First-principles data

Task: estimate the PBE result for a (11-20)-oriented surface of rhombohedral HfTiCN (R3m) (film thickness 6.3 Å).
Answer: E_vac − EF 3.4 eV